Computed values

Ca2YSbO6 [Fm-3m] by BLYP => hole conductivity effective mass (directional harmonic mean) 1.361 mₑ
monoclinic C4H10Se [P2_1, no. 4], 4 GPa by optB88-vdW => hole conductivity effective mass (directional harmonic mean) 3.998 mₑ
hexagonal xenon (Xe) [P6_3/mmc, no. 194], 6 GPa by rev-vdW-DF2 => hole conductivity effective mass (directional harmonic mean) 0.796 mₑ
tetragonal AsCa4ClS2 [I4/mmm, no. 139] by OFR2 => hole conductivity effective mass (directional harmonic mean) 0.540 mₑ